DFT results

Q: What does r²SCAN+rVV10 shifted to the HSE06 gap give for SrRaI4 (space group R-3m, No. 166)?
A: The n⊥c (λ = 589 nm) is 1.99 and the refractive index n in the crystallographic c direction at λ = 589 nm is 1.98.

Task: estimate the r²SCAN shifted to the HSE06 gap + spin-orbit coupling result for Na5FrAs2 (space group Immm, No. 71).
Answer: refractive index na at 589 nm 3.13, b-axis refractive index at 589 nm 2.61 and refractive index n in the crystallographic c direction at λ = 589 nm 3.14

Task: estimate the r²SCAN shifted to the HSE06 gap result for Pa2KO5F (space group P4/mmm, No. 123).
Answer: n⊥c (λ = 589 nm) 1.92 and refractive index n in the crystallographic c direction at λ = 589 nm 1.77

Task: estimate the r²SCAN+rVV10 shifted to the HSE06 gap result for AgLaSe2 (space group P2_12_12_1, No. 19).
Answer: refractive index na at 589 nm 2.90, b-axis refractive index at 589 nm 2.96 and refractive index n in the crystallographic c direction at λ = 589 nm 3.05

Task: estimate the r²SCAN+U+rVV10 shifted to the HSE06 gap result for InNiRbCl6 (space group P312, No. 149).
Answer: n⊥c (λ = 589 nm) 1.74 and refractive index n in the crystallographic c direction at λ = 589 nm 1.71

Task: estimate the r²SCAN shifted to the HSE06 gap result for Rb3InO6H6 (space group R-3c, No. 167).
Answer: n⊥c (λ = 589 nm) 1.58 and refractive index n in the crystallographic c direction at λ = 589 nm 1.59

Task: estimate the r²SCAN shifted to the HSE06 gap result for La2CaO4 (space group Pnma, No. 62).
Answer: refractive index na at 589 nm 2.04, b-axis refractive index at 589 nm 2.06 and refractive index n in the crystallographic c direction at λ = 589 nm 2.01

Task: estimate the r²SCAN shifted to the HSE06 gap result for Rb3KO8 (space group I-42m, No. 121).
Answer: n⊥c (λ = 589 nm) 1.52 and refractive index n in the crystallographic c direction at λ = 589 nm 1.55